crystal & case & theory & remark & result \\
\hline
reaction Ru(cymene)(chd)* → Ru(chd)* + cymene* on Ru(10-15) precovered with 5.9 O per nm² & 1.69 nm² cell, chd: 1,3-cyclohexadiene, cymene: p-cymene & harmonic transition-state theory on optB88-vdW//rev-vdW-DF2 & the same calculation in rev-vdW-DF2 missed its lab check on clean surfaces' barriers; the barrier may be far too high, as the path may not begin at the reactant's lowest pose; the layer rearranges into a higher form than its reference, and a lower one may exist; the search may have missed a lower arrangement of the layer; the path may rise further; only an estimate, as no saddle converged; may be too fast, as any rise to the separated fragments isn't counted & common logarithm of the reaction probability per surface collision from the gas phase at 300 °C, layer blocking not included 0.0 \\
the reaction Ni(CH2CHCH2)2* → Ni(CH2CHCH2)* + CH2CHCH2* on Ni-terminated δ-Ni2Si(100) (axes b < a < c) precovered with 2.9 N(CH3)2 per nm² & 1.05 nm² cell & harmonic transition-state theory on rev-vdW-DF2 & this method missed its lab check on clean surfaces' barriers; the layer rearranges into a higher form than its reference, and a lower one may exist; DFT didn't follow the whole path; may be too fast, as any rise to the separated fragments isn't counted & common logarithm of the reaction probability per surface collision from the gas phase at 300 °C, layer blocking not included 0.0 \\
the reaction O2* → 2 O* on Ir(211) precovered with 1.6 hfac per nm² & 1.82 nm² cell, hfac: hexafluoroacetylacetonate & harmonic transition-state theory on rev-vdW-DF2 & this method missed its lab check on clean surfaces' barriers; any barrier to entering the layer is left out & common logarithm of the reaction probability per surface collision from the gas phase at 300 °C, layer blocking not included 0.0 \\
reaction Rh(acac)(cod)* → Rh(cod)* + acac* on Rh(111) precovered with 10.2 Si per nm² & 1.57 nm² cell, acac: acetylacetonate, cod: 1,5-cyclooctadiene & harmonic transition-state theory on rev-vdW-DF2 & this method missed its lab check on clean surfaces' barriers; only an estimate, as no saddle converged; may be too fast, as any rise to the separated fragments isn't counted & base-10 logarithm of the reactive sticking coefficient at 300 °C 0.0 \\
the reaction (CH3)2NNH2* → CH3N(CH2)NH2* + H* on Mo(110) precovered with 2.3 acac per nm² & 1.75 nm² cell, acac: acetylacetonate & harmonic transition-state theory on rev-vdW-DF2 & this method missed its lab check on clean surfaces' barriers; the layer has a lower arrangement that the search missed; any barrier to entering the layer is left out; may be too fast, as any rise to the separated fragments isn't counted & common logarithm of the reaction probability per surface collision from the gas phase at 300 °C, layer blocking not included 0.0 \\
reaction Ni(CH2CHCH2)(Cp)* → Ni(CH2CHCH2)* + (Cp)* on Ni/Si-terminated NiSi(111) precovered with 3.5 CH3 per nm² & A = 1.16 nm² & harmonic transition-state theory on r2SCAN+rVV10//rev-vdW-DF2 & the same calculation in rev-vdW-DF2 missed its lab check on clean surfaces' barriers; the barrier may be far too high, as the path may not begin at the reactant's lowest pose; the layer rearranges into a higher form than its reference, and a lower one may exist; may be too fast, as any rise to the separated fragments isn't counted & common logarithm of the reaction probability per surface collision from the gas phase at 300 °C, layer blocking not included -1.6 \\
the reaction HI* → H* + I* on Si-terminated NbSi2(10-12) precovered with 7.8 F per nm² & 1.53 nm² cell & harmonic transition-state theory on r2SCAN+rVV10//rev-vdW-DF2 & the same calculation in rev-vdW-DF2 missed its lab check on clean surfaces' barriers; the layer has a lower arrangement that the search missed; the barrier may be too high, as the path starts above the reactants' lowest state; the surface itself rearranges; counts from the reactant's rearranged layer; the top may be too high, as its layer is in a higher form than the reactant's; any barrier to entering the layer is left out & common logarithm of the reaction probability per surface collision from the gas phase at 300 °C, layer blocking not included -5.0 \\
dissociation of SiCl$_{4}$* into SiCl$_{3}$* and Cl* on the Si-terminated (112) surface of tetragonal WSi$_{2}$ precovered with 14.5 Si/nm² & A = 1.24 nm² & harmonic transition-state theory on r2SCAN+rVV10//rev-vdW-DF2 & the same calculation in rev-vdW-DF2 missed its lab check on clean surfaces' barriers; the search may have missed a lower arrangement of the layer; the saddle is mainly another motion than the bond's breaking & base-10 logarithm of the reactive sticking coefficient at 300 °C -4.4 \\